[DFT (PBEsol)] ordered Ga0.5Al0.5As in No. 156, at 8 GPa (remark: without LO-TO splitting): highest Γ-point phonon frequency = 396 1/cm